F6LiTlZr in P312, no. 149 (-1.5% equibiaxial strain in (0001)) was studied in r2SCAN, where its εzz (z normal to the (0001) plane) equals 1.634 %.